DFT results

KAuCl4 (P21/c) by r2SCAN+rVV10 → highest K NQR frequency 0.583 MHz
orthorhombic CaLa2PdPt2Sn3 (Amm2, #38) by r2SCAN meta-GGA → highest Pd NQR frequency 5.69 MHz